r2SCAN+SOC gives ZnRh2Mo (P4/mmm) an E_f of -0.34 eV atom⁻¹.

rVV10 predicts that PbSn5As6 (Cm) has an E_f of -0.01 eV atom⁻¹.

PET-MAD-S 1.6 (machine-learned potential) gives Al2MgGeN4 (I-4) an E_f of -1.17 eV atom⁻¹.

AM05 gives ZrTiBSe (R3m) an E_f of -0.98 eV atom⁻¹.

PBEsol gives In4CuNi (P4/mmm) an E_f of -0.10 eV atom⁻¹.

PBEsol predicts that Bi2ZnMg2 (P3m1) has an E_f of -0.10 eV atom⁻¹.

r2SCAN+SOC gives SnZnAsSb (Cc) (remark: doubtful: it includes the strain energy of another functional's geometry) an E_f of -0.17 eV atom⁻¹.

LDA predicts that Al3Cu3Ir2 (P-62m) (remark: doubtful: it includes the strain energy of another functional's geometry) has an E_f of -0.39 eV atom⁻¹.

MACE-MPA-0 (machine-learned potential) predicts that Li7RbO4 (P-43m) has an E_f of -1.52 eV atom⁻¹.

revTPSS predicts that TiCrIr6 (P4/mmm) (remark: doubtful: it includes the strain energy of another functional's geometry) has an E_f of -0.45 eV atom⁻¹.

PET-OMat-S (machine-learned potential) gives AlGaTa4C2 (P-6m2) an E_f of -0.55 eV atom⁻¹.

r2SCAN+SOC predicts that GaPt2Ag4Ge (P-6m2) has an E_f of -0.12 eV atom⁻¹.

SevenNet-0 (machine-learned potential) gives AuTaF6 (P42/mcm) an E_f of -2.43 eV atom⁻¹.

HSE06 predicts that PtNi2Ba2 (P-3m1) has an E_f of -0.30 eV atom⁻¹.

r2SCAN+D3(BJ) gives SnHgAg2S2Te2 (Fmm2) an E_f of -0.22 eV atom⁻¹.

r2SCAN+D3(BJ) predicts that Hf3Te2SeH3I3 (Cm) has an E_f of -1.03 eV atom⁻¹.

HSE06 gives NiSr2BaSi2O8 (P-3m1) an E_f of -2.88 eV atom⁻¹.

r²SCAN gives SrCa4CdSe6 (C2/m) an E_f of -2.03 eV atom⁻¹.

PBEsol gives Mo3Nb (Fm-3m) an E_f of -0.09 eV atom⁻¹.

MS1 predicts that MoTa2Se4Te2 (P3m1) (remark: doubtful: it includes the strain energy of another functional's geometry) has an E_f of -0.58 eV atom⁻¹.

r²SCAN predicts that Fr2PI4Br (I4mm) has an E_f of -1.10 eV atom⁻¹.

PBEsol gives Al2GaInP4 (P3m1) an E_f of -0.42 eV atom⁻¹.

r²SCAN predicts that Ge3C (P-6m2) has an E_f of 0.59 eV atom⁻¹.

SevenNet-l3i5 (machine-learned potential) predicts that Pt2Mo-type Ni2Mo has an E_f of -0.11 eV atom⁻¹.